Computed values

the reaction Al(C2H5)(Cp)* → Al(C2H5)* + (Cp)* on Al/Ru-terminated RuAl(110)
functional: r2SCAN+rVV10//rev-vdW-DF2
remark: this method puts whole depositions too far uphill; an adsorbate's ring lies on the surface, and has nearly left its metal; the slab's lower magnetic state isn't used
surface reaction energy ΔE, each adsorbate in its own cell: -0.46 eV

amorphous-phase InGaZnO4 with a clean, unfunctionalized surface, etch step COF2(g) → COF (on 1 Ga and 1 O) + F (on 2 Zn), with the surface's O-Ga and In-O formed (COF2 breaking its C-F bond), 1.16 nm² cell
functional: RPBE//r2SCAN+rVV10
remark: not checked against measurements; one patch of a glass that a learned potential made
relative energy of the product (separated reactants = 0): -0.57 eV

α-cristobalite SiO2(101) with 4.9 single silanols per nm², reaction O-Co(C5H5)* + iPrOH → O-Co(OiPr)* + CpH (co-reactant's ligand exchange; following O-H* + CoCp2 → O-Co(C5H5)* + CpH; the grafted Co is bonded to one O and one OH of the surface), 1.63 nm² cell
functional: HSE06-D3(BJ)//r2SCAN+rVV10
remark: not checked against measurements; a second program differs on some of this step's energies; the reference surface isn't in its lowest form; the reference surface relaxed to a lower form
reaction energy from separated reactants to separated products: 0.45 eV
product-complex energy relative to the separated reactants (products adsorbed, not yet desorbed): -0.24 eV
desorption energy of the volatile product: 0.69 eV

H abstraction from BH3* forming BH2* and H* on Ru(10-15) functionalized with 1.8 acac per nm², 1.69 nm² cell, acac: acetylacetonate
functional: rev-vdW-DF2
remark: not checked against measurements
surface reaction energy ΔE, each adsorbate in its own cell: -0.73 eV

H-elimination step cyclo[CH2CH2CHCHCH2CHCHCH]* → cyclo[CH2CHCHCH2CHCHCHCH]* + H* on an Rh(100) slab
functional: r2SCAN+rVV10//rev-vdW-DF2
remark: not checked against measurements
surface reaction energy ΔE, each adsorbate in its own cell: -0.73 eV

(2×1) Ge(100) with H on every dimer atom, one each, etch step H(g) → H (on its neighbour Ge), with the surface's Ge-Ge parted (the first reaction of H• near the Ge-Ge back bond of (*Ge)2(*GeH)GeH), 1.28 nm² cell
functional: RPBE//r2SCAN+rVV10
remark: not checked against measurements
energy of reaction, separated reactants to product: -0.95 eV

Nb2O5 in non-crystalline form, reaction Nb-O + NH3 → Nb-NH2 + H-O of one molecule with one Nb-O bond, mean over 3 typical bonds
functional: rev-vdW-DF2 on r2SCAN+rVV10 geometries
remark: the same calculation in r2SCAN+rVV10 missed its lab check on reaction energies; a learned potential made the glass; the search is unsure in glasses with a metal; at some sites the attacked bond doesn't fully break
energy change on reaction, starting from the free gas and the gas-free glass (negative when favoured): 0.41 eV

cleavage of C2H6* into C2H5* and H* on the Al/Cu-terminated (101) surface of θ-phase CuAl2
functional: rev-vdW-DF2
remark: not checked against measurements
surface reaction energy ΔE, each adsorbate in its own cell: 0.19 eV

reaction Ti(CH3)2Cp2* → Ti(CH2)(CH3)Cp2* + H* on Si/Ti-terminated Ti5Si3(0001)
functional: optB88-vdW//rev-vdW-DF2
remark: this method puts whole depositions too far uphill; the program warned about an electronic state; a bond is so stretched that an adsorbate may be little more than its pieces; an adsorbate's ring lies on the surface, and has nearly left its metal
surface reaction energy ΔE, each adsorbate in its own cell: -1.64 eV

the reaction OH* → H* + O* on Ir(100)
functional: optB88-vdW//rev-vdW-DF2
remark: not checked against measurements
surface reaction energy ΔE, each adsorbate in its own cell: 0.04 eV

2×1-reconstructed Si(001) with all other surface sites terminated by H, reaction CH3* + H* → CH4(g) (recombinative desorption) at facing atoms of two dimer rows (Si-CH3 and Si-H), 2.36 nm² cell
functional: HSE06-D3(BJ)//r2SCAN+rVV10
remark: not checked against measurements
reaction energy ΔE with the products at infinite separation: 2.14 eV
reaction energy to the adsorbed products, before desorption: 1.97 eV
energy of desorption of the volatile reaction product: 0.17 eV

cleavage of CH3N* into CH3* + N* on a D0₂₃ ZrAl3(110) slab terminated by Al
functional: r2SCAN+rVV10//rev-vdW-DF2
remark: not checked against measurements
surface reaction energy ΔE, each adsorbate in its own cell: -0.23 eV

uncovered Ta(110) surface, reaction Si2H6 → SiH3* + SiH3* (dissociative adsorption), 1.23 nm² cell
functional: RPBE//r2SCAN+rVV10
remark: not checked against measurements
E(product, best site found) − E(separated reactants): -2.95 eV

AlH(CH3)2Cl_ads → Al(CH3)2Cl_ads + H_ads on aluminum-terminated Ni2Al3(10-11)
functional: r2SCAN+rVV10//rev-vdW-DF2
remark: this method puts whole depositions too far uphill
surface reaction energy ΔE, each adsorbate in its own cell: -0.04 eV

dissociation of adsorbed Mo(CO)5 into adsorbed Mo(CO)4 and CO on the Si-terminated Mo5Si3(110) surface
functional: r2SCAN+rVV10//rev-vdW-DF2
remark: this method puts whole depositions too far uphill; a ligand is bound by another atom than usual
surface reaction energy ΔE, each adsorbate in its own cell: -0.90 eV

hydroxylated monoclinic HfO2(001) surface bearing 7.6 bridging OH/nm², etch step *Hf + *OH + HF(g) + NH3(g) → *Hf-F + H2O(g) + NH3(g) (HF turning OH into H2O, with NH3 as the proton's relay), 1.06 nm² cell
functional: HSE06-D3(BJ)//r2SCAN+rVV10
remark: not checked against measurements; the product is barely a minimum
final-state energy before desorption, relative to the separated reactants: -1.54 eV

reaction Al(Me-amd)(CH3)* → Al(Me-amd)* + CH3* on Al/Cu-terminated η2-CuAl(001) (axes b < c < a), Me-amd: N,N'-dimethylacetamidinate
functional: rev-vdW-DF2
remark: this method puts whole depositions too far uphill
surface reaction energy ΔE, each adsorbate in its own cell: 0.72 eV

uncovered Cu(111) surface, reaction Pt(MeCp)Me3 → Pt(MeCp)Me2* + Me* (dissociative adsorption), 0.88 nm² cell
functional: RPBE//r2SCAN+rVV10
remark: not checked against measurements; other bonds change too
product energy referenced to the separated reactants: 0.99 eV

reaction Hf(NH3)(Cp)* → Hf(Cp)* + NH3* on Hf/N-terminated HfN(100)
functional: optB88-vdW//rev-vdW-DF2
remark: this method puts whole depositions too far uphill
surface reaction energy ΔE, each adsorbate in its own cell: -0.28 eV

HfF4 surface with (100) orientation, ligand transfer F* + Al(CH3)3 → CH3* + AlF(CH3)2, which hands CH3 to a top Hf atom (originally bonded to 6 F; already with 1 CH3 in place of as many F), 1.52 nm² cell
functional: r2SCAN+rVV10
remark: not checked against measurements; the product has a lower form
reaction energy from the separated reactants to the separated products: 0.79 eV
energy to desorb the gaseous product: 2.19 eV

reaction ScBr3* + Si* → ScBr2* + SiBr* on Sc/Si-terminated ScSi(010) (axes c < a < b)
functional: RPBE//rev-vdW-DF2
remark: this method puts whole depositions too far uphill; an adsorbate has partly split
surface reaction energy ΔE, each adsorbate in its own cell: 1.62 eV

SrTiO3 in non-crystalline form, reaction Ti-O + H2 → Ti-H + H-O of one molecule with one Ti-O bond, at one 1.79 Å bond picked for a low transition state, with the attacked Ti bonded to 5 O, and the leaving O to 1 Ti and 3 Sr at angles of 108°, 119° and 131° to the bond
functional: r2SCAN+rVV10
remark: this method missed its lab check on reaction energies; a learned potential made the glass; other bonds change too; the search is unsure in glasses with a metal; reducing the cations instead may be far more favourable; the attacked bond doesn't fully break
energy change on reaction, starting from the free gas and the gas-free glass (negative when favoured): 0.26 eV

hydroxylated α-Al2O3(0001), with 15.3 bridging OH per nm², reaction OH* + N2H4 → NHNH2* + H2O (surface group's replacement), 1.37 nm² cell
functional: RPBE//r2SCAN+rVV10
remark: not checked against measurements; the product isn't quite the equation's
reaction energy from separated reactants to separated products: 2.13 eV
reaction energy ΔE from non-interacting reactants to adsorbed products, desorption not included: 1.87 eV
energy of desorption of the volatile reaction product: 0.25 eV

Si3H8* → SiH3SiHSiH3* + H* on Ru/Si-terminated RuSi(110) (CsCl-type) with 12.3 O per nm² already adsorbed, 0.97 nm² cell
functional: r2SCAN+rVV10//rev-vdW-DF2
remark: not checked against measurements; the surface itself rearranges; the layer rearranges into a lower form than its reference; an adsorbed state may be short-lived; it may split as it lands; the layer has a lower arrangement that the search missed; the search may have missed a lower arrangement of the layer; may include a further rebuilding of the surface
surface reaction energy ΔE, each adsorbate in its own cell: -0.67 eV